loss of a C atom from CNH* to the Al/Sc-terminated Al3Sc(111) surface, leaving NH* + C* by harmonic transition-state theory on rev-vdW-DF2 (remark: this method missed its lab check on barriers; an adsorbed atom has sunk below the surface) => log10 of the site-normalized backward rate constant in s⁻¹ at unit coverages, 300 °C -5.1
β-Ga2O3 (C2/m), Se on O's site, threefold (two octahedral Ga neighbors) O site, neutral, 1e20 defects/cm³ by PBEsol (partly with r2SCAN force constants) + T-matrix and Boltzmann transport (remark: the same calculation in r2SCAN missed its lab check) => ⟨τph-def⁻¹⟩ at 1.5 THz (IFC perturbation only) 0.86 ns⁻¹, ⟨τph-def⁻¹⟩ at 2 THz (IFC perturbation only) 4.7 ns⁻¹, ⟨τph-def⁻¹⟩ at 3 THz (IFC perturbation only) 30 ns⁻¹, ⟨τph-def⁻¹⟩ at 4 THz (IFC perturbation only) 77 ns⁻¹, ⟨τph-def⁻¹⟩ at 6 THz (IFC perturbation only) 68 ns⁻¹
Ca-Ge co-doped wurtzite GaN with 16.7% Ca and 16.7% Ge on the cation sites, unstressed, disorder represented by a single Ga32Ca8Ge8N48 quasirandom cell by r2SCAN+rVV10 => average Z*_Born(N) for directions perpendicular to c -2.68 e, mean Z*∥(N), parallel to c -2.76 e
gas-phase protolytic ligand exchange between WF6 and (CH3)2NNH2 forming W(CH3N(CH3)NH)F5 and HF by ωB97X-D3(BJ) => length of the newly formed W–N bond in the first product 1.96 Å, MBO(W–N) for the new bond in the first product 1.63, Hirshfeld atomic charge of tungsten in product 1 0.83 e, length of the newly formed H–F bond in the second product 0.93 Å, Mayer bond order of the second product's new hydrogen–fluorine bond 0.97
hydroxylated ZrO2(-111) in the monoclinic phase, with 4.5 bridging OH/nm², reaction Si(nPr)(OMe)3 → Si(nPr)(OMe)2* + OMe* (Si(nPr)(OMe)3 = trimethoxy(propyl)silane), surface cell area 1.33 nm² by rev-vdW-DF2//r2SCAN+rVV10 (remark: r2SCAN+rVV10 missed its lab check on barriers; includes a rearrangement of the surface) => activation energy from the adsorbed state 0.61 eV
amorphous oxide with a metal composition of In:Ga:Zn = 3:1:2, In atom (bonded to 6 O at 2.07 to 2.52 Å), defect-free, melt-quenched sample 4 by HSE06 on r2SCAN geometries (remark: such values missed their lab check, which had only other elements; a learned potential made the glass) => ¹¹⁵In quadrupole coupling C_Q (eQV_zz/h) -259 MHz
Be-doped rock-salt MgO (4 Be replacing Mg in 16 formula units), one quasi-random cell, (001) film clamped to the lattice of VN, space group P1, pseudocubic axes a ≤ b, single domain at 0 K and fixed strain by r2SCAN+rVV10 with PBEsol's Born charges and ε∞ (remark: not checked against measurements; r2SCAN+rVV10 misses the rise in permittivity seen in real (Be,Mg)O films) => out-of-plane dielectric constant between fields of ±1 MV/cm 11.2, field-induced polarization perpendicular to the film at 1 MV/cm, for the stiffer field polarity 0.91 μC/cm², energy-storage density W at 1 MV/cm normal to the film in the stiffer sense 0.45 J/cm³
the reaction SiClI* → SiCl* + I* on Si-terminated Mo3Si(110) by harmonic transition-state theory on rev-vdW-DF2 (remark: this method missed its lab check on barriers) => log10(kf/s⁻¹) at 200 °C 11.2, log10(kf/s⁻¹) at 300 °C 11.5, log10(kf/s⁻¹) at 400 °C 11.7, log10 of the site-normalized backward rate constant in s⁻¹ at unit coverages, 300 °C 10.2
the aqueous cleavage of the Si-As bond of Si(OH)3-AsH2 (a cluster model of arsenic-doped silicon) by HF, 3 further explicit waters, etchant at 1 mol/L, associative path by PBE0-D3(BJ)/SMD//B3LYP-D4 (remark: this method missed its lab check) => largest free energy barrier at 25 °C measured from the reactants or any preceding minimum 58.6 kJ mol⁻¹, log10 of the pseudo-first-order Eyring rate constant per bond in s⁻¹ at 25 °C and 1 mol/L etchant 2.5
polar orthorhombic (Pca21) Hf0.5Zr0.5O2 with Gd on 6.25% of the cation sites and compensating vacancies on 1.56% of the O sites, (111) film, εxx = εyy = +2%, single SQS cell (Hf15Zr15Gd2O63) by r2SCAN+rVV10 => effective coordination number of oxygen 3.3, mean bond distance of O to its bonded neighbours 2.151 Å
the aqueous cleavage of the Si-N bond of Si(NHSiH3)3-NH2 (a cluster model of silicon nitride) by F⁻, 3 further explicit waters, etchant at 1 mol/L, associative path by ωB97M-V/SMD//B3LYP-D4 (remark: this method missed its lab check; in ωB97M-V/SMD it lies below a neighboring minimum, so is no barrier from that side) => Gibbs free energy of the second transition state (H transfer) relative to the separated reactants at 25 °C 38.5 kJ mol⁻¹
Ru (ruthenium) (P6_3/mmc, #194), manganese solute on a ruthenium site at an edge ⟨a⟩ dislocation on the basal plane, slip vector 1/3⟨11-20⟩, slip plane (0001), line sense along ⟨1-100⟩, linear defect density 1 per 9.3 Å by RPBE on PBEsol geometries (remark: the same calculation in r2SCAN missed its lab check in other metals) => segregation energy to the dislocation, sign chosen so that positive means attraction 0.45 eV
reaction Al(CH3CH(CH2)CH3)2(iPr-amd)* → Al(CH3CH(CH2)CH3)2* + iPr-amd* on Al/Ni-terminated NiAl(110), iPr-amd: N,N'-diisopropylacetamidinate by rev-vdW-DF2 (remark: this method missed its lab check; a much lower path may exist; only an estimate, as no saddle converged) => Ea from the adsorbed reactant 1.47 eV, saddle-point energy with respect to the gaseous reactant 0.36 eV
interstitial B at the coincidence interface of Al3Sc(111) with N-terminated WC-type TaN(0001), interfacial solute density of one atom per 0.87 nm², 1:4 surface cells in coincidence at 0°, TaN side strained by -1.6% and -1.6% by RPBE (remark: the same calculation in r2SCAN missed its lab check; an idealized interface, with no sites tried inside the TaN; the conductor would break within itself first; the fracture surfaces are metastable) => Rice-Wang strengthening energy per solute atom (positive = strengthening, negative = embrittling), solute remaining on the TaN surface -3.15 eV
surface-bound Al(N(CH3)2)3 on RuAl(100) with aluminum termination by rev-vdW-DF2 (remark: this method missed its lab check on binding energies) => harmonic free energy of adsorption at 10 Pa and 200 °C -1.38 eV, harmonic free energy of adsorption at 10 Pa and 300 °C -1.06 eV, harmonic free energy of adsorption at 10 Pa and 400 °C -0.74 eV
reaction Ni(CH2CHCH2)Cp(g) + 2 SiH4(g) → NiSi2(s) + 8/5 CpH(g) + 21/5 H2(g) by r2SCAN+rVV10//rev-vdW-DF2 (remark: this method missed its lab check, putting depositions too far uphill) => reaction energy from total electronic energies -1.52 eV, ΔG_rxn (200 °C, each gas at 1 bar) -3.14 eV, ΔG_rxn (300 °C, each gas at 1 bar) -3.44 eV, ΔG_rxn (400 °C, each gas at 1 bar) -3.74 eV
the aqueous equilibrium [Mo(H2O)6]³⁺ + H2PO4⁻ ⇌ [Mo(H2PO4)(H2O)5]²⁺ + H2O, ligand, in any protonation state: phosphate by PBE0-D3(BJ)/SMD//B3LYP-D4 with no outer waters (remark: the same calculation in ωB97M-V/SMD missed its lab check; the method's mean absolute error on like measurements is 8.8 log units) => common logarithm of the equilibrium binding constant at 25 °C 11.1
amorphous Si3N4 with 4.3 NH2 and 4.3 NH per nm², etch step (*N)3Si(NH2) + HF(g) + HF(g) → (*N)2SiF(NH2) + *NH + HF(g) (HF breaking the Si-N back bond, with a second HF as the proton's relay), site with one Si atom initially bonded to four N atoms (1.73, 1.73, 1.79, 1.79 Å), 1.16 nm² surface cell by r2SCAN+rVV10 (remark: this method missed its lab check on barriers; a higher saddle may lie on the way; its edge-sharing tetrahedra may be unusually reactive; one patch of a glass that a learned potential made; one site of one small amorphous model; the saddle may be that of another motion; the surface is metastable, as it has a lower form) => activation barrier relative to the adsorbed state 0.74 eV, ΔETS (relative to the separated reactants) -1.03 eV, backward barrier from the adsorbed product state 1.82 eV, overall energy barrier, desorption included (largest energy rise from any state to any later state) 0.83 eV
Co(0001) (clean surface), Mo atom (bonded to 2 O and 2 Cl, and to Co of the surface) of intact adsorbed MoO2Cl2, 1.19 nm⁻² coverage by RPBE ΔSCF on r2SCAN+rVV10 geometries (remark: its lab check passed, but had no case like this; partly dissociated, with a bond stretched by over 18%; its calibration, in a metal, may not carry over; at best metastable, as a reacted form is lower; about the mean of a spin-split line; less sure for a transition metal in a compound) => BE(Mo 3d5/2) relative to the Fermi edge with single-line experimental calibration 229.20 eV
La-doped tetragonal (P42/nmc) ZrO2 with La on 12.5% of cation sites and compensating vacancies on 3.12% of O sites, unstressed, disorder represented by a single Zr28La4O62 quasirandom cell by r2SCAN+rVV10 => average QTAIM atomic charge of La 2.15 e, average QTAIM atomic charge of Zr 2.69 e, average QTAIM atomic charge of O -1.35 e
polar orthorhombic (Pca21) Hf0.5Zr0.5O2 with Yb on 6.25% of the cation sites and compensating vacancies on 1.56% of the O sites, stress-free, one quasi-random Hf15Zr15Yb2O63 cell, uniform polarization reversal through the tetragonal structure by LDA (remark: the same calculation in r2SCAN+rVV10 missed its lab check; real films switch at far lower fields) => intrinsic switching field from the maximum slope of the energy path, forward 9.7 MV/cm, Ec (intrinsic, max. path slope, backward) 8.8 MV/cm
Al2O3 on In3GaZn2O8 (both amorphous), model's only O atom bonded to two In, one Al and one Ga in the amorphous In3GaZn2O8 in a stack by PBEsol on HSE06 geometries (remark: atoms' shifts narrowly missed their lab check; one small model of the interface) => initial-state O 1s BE shift vs. the mean BE inside a-In3GaZn2O8 -0.06 eV
zinc-blende Ge0.5Si0.5, Hf at the Ge position by r2SCAN with HSE06 band edges => only stable charge state 0.00 e
gas-phase reaction Sc(Me-amd)3 → ScH(Me-amd)2 + CH3NC(CH3)NCH2, Me-amd: N,N'-dimethylacetamidinate by ωB97M(2)//PBE0-D3(BJ) (remark: not checked against measurements) => heat of reaction, ΔH, at 298 K 322.3 kJ mol⁻¹
reaction [Al(OH)3–OSi(OH)3]⁻(aq) + H3PO4(aq) (Al–O cleavage, Al silicate cluster model), +3 explicit H₂O, c(etchant) = 1 mol/L, metal first coordinates the entering group, alternative to the most favorable path found by r2SCAN-D4/SMD//B3LYP-D4 (remark: this method missed its lab check; the metal has fewer neighbors than in many solids, so may react far more easily than its film; the metal may hold too few waters; ωB97M-V's barriers on metals are below measured ones; forms with a further bridge, which can be much lower, were left out) => largest free energy barrier at 25 °C measured from the reactants or any preceding minimum 44.0 kJ mol⁻¹
hydrogenated amorphous silicon nitride (SiN:H) with 20% H (modelled as Si44N62H26), reaction Si-N + H2O → Si-OH + H-N of one molecule with one Si-N bond, at one 1.74 Å bond picked for a low transition state, with the attacked Si bonded to 4 N, and the leaving N to 1 H and 2 Si at angles of 115° and 124° to the bond by PBE0-D3(BJ) on r2SCAN+rVV10 geometries (remark: the same calculation in r2SCAN+rVV10 missed its lab check on reaction energies; the glass is a bond-switching model; the attacked bond doesn't fully break) => energy of reaction from the separated gas molecule and glass, negative when energetically favored -0.92 eV
Mo + I system (two neutral atoms in free space), lowest-lying state found, classical elastic scattering, repulsive part of the interaction, vs. relative kinetic energy by scalar-relativistic PBE0 (remark: not checked against measurements) => diffusion cross section at 100 eV 5.68 Å², diffusion cross section at 300 eV 3.56 Å², diffusion cross section at 1000 eV 1.93 Å², diffusion cross section at 3000 eV 1.05 Å²
bare NiSi(010), in the setting Pnma, whose b is the shortest axis, C atom (in C8H13Pt; bonded to 3 H and Pt; C-Pt 2.06 Å) of reacted Pt(MeCp)Me3 (split into C8H13Pt (on Si) and CH3 (on Si)), coverage 0.89 per nm² by r2SCAN ΔSCF on r2SCAN+rVV10 geometries (remark: its lab check passed, but had no case like this; the thin slab distorts; the surface is metastable, as it has a lower form; other products may be lower) => BE(C 1s) relative to the Fermi edge with single-line experimental calibration 284.11 eV
Si (Fd-3m), Ni on Si's site at the 30° Shockley partial, Burgers vector 1/6⟨112⟩, line along ⟨110⟩, glide plane (111), core structure: glide set, with its core atoms paired along the line, one defect per 15.4 Å of line by r2SCAN => nearest-neighbour distance of Ni in the bulk, charge state -1 2.25 Å, Löwdin atomic charge on Ni in the bulk (q = -1) 0.61 e, Hirshfeld magnetic moment of Ni in the bulk in charge state -1 1.00 Bohr magnetons
dissociation of SiI2OC(CH3)(CHC(CH3)(O))* into acac* and SiI2* on Si-terminated RhSi(011) (MnP structure, b < a < c setting), acac: acetylacetonate by rev-vdW-DF2 => transition-state O–Si bond length for the bond being broken 2.05 Å, imaginary frequency of the transition state (magnitude, rigid slab) 164 1/cm, net Bader charge on the adsorbate in the activated complex -0.52 e, ZPE correction to Ea,fwd -0.05 eV
HF-assisted Ge-Si hydrolysis step in aqueous etching of SiGe (modeled by the Ge(SiH3)(OH)2-SiH3 cluster), 3 additional explicit water molecules, 1 M etchant, direct pathway without an adduct, not the lowest path found by r2SCAN-D4/SMD//B3LYP-D4 (remark: this method missed its lab check; ωB97M-V's barriers for Ge and SiGe are far above those from measured etch rates) => largest free energy barrier at 25 °C measured from the reactants or any preceding minimum 155.0 kJ mol⁻¹
dried amorphous SiO2 substrate with exposed, strained silicon sites and 1.4 × 10¹⁴ free OH groups per cm², C atom (in C6H10; bonded to 2 C, and to O of the surface) of reacted 3-hexyne (inserted into a surface Si-O bond), 0.69 nm⁻² coverage by PBEsol ΔSCF on r2SCAN+rVV10 geometries (remark: not checked against measurements; one small patch, and a learned potential made the glass; the surface is metastable, as it has a lower form; other products may be lower) => core-level C 1s binding-energy shift (relative to C bonded to 2 C in gaseous hexyne) 2.01 eV